Computed values

Compound & Space group & Case & Theory & Result \\
\hline
tritungsten carbide & R$\bar{3}$c, #167 & - & DFT (r2SCAN) & calculated energy band gap 0.00 eV \\
cristobalite-type boron arsenate & - & temperature: 300 & Boltzmann equation in r2SCAN & average lattice thermal conductivity at 300 K (r2SCAN) 42.2 W/mK; lattice thermal conductivity along the least conductive direction at 300 K (BTE, r2SCAN) 37.25 W/mK; lattice thermal conductivity anisotropy ratio κ$_{max}$/κ$_{min}$ at 300 K (BTE, r2SCAN) 1.20; mean relative phonon linewidth at 300 K (BTE, r2SCAN) 0.69 %; relative coherence contribution to the lattice thermal conductivity at 300 K (BTE, r2SCAN) 0.23 % \\